First-principles data

MS0 predicts that yttrium hafnium nitride (Y<sub>5</sub>HfN<sub>6</sub>) (C2/m, No. 12) (under an applied pressure of 5 GPa) has a density of states N(E) averaged over approximately E<sub>F</sub> ± 0.4 eV of 0.117 states/eV per atom.